First-principles data

Zn0.933Ru0.067Se (F-43m), random alloy by r²SCAN (remark: Its Ru was calculated without spin, though such an ion may have a moment. In our three tests the state with spin was the lower, so these values may be a wrong state's) → formation energy -0.74 eV per atom
Ir4O19Sr7 (No. 2) by r²SCAN → formation energy -1.99 eV per atom
CrSSe (No. 11) by r2SCAN+rVV10 → formation energy -0.72 eV per atom
Mo5O14 (No. 2) by r2SCAN+U → formation energy -1.92 eV per atom
BaY2NiO5 (Immm) by r2SCAN+U → formation energy -3.13 eV per atom
Cr2O16P5 (No. 13) by r²SCAN → formation energy -2.31 eV per atom
Cu2ZnGeTe3.917S0.083 (No. 82), disordered solid solution by r2SCAN+rVV10 → formation energy -0.21 eV per atom
barium diselenite (BaSe2O5) (No. 14) by r²SCAN → formation energy -1.59 eV per atom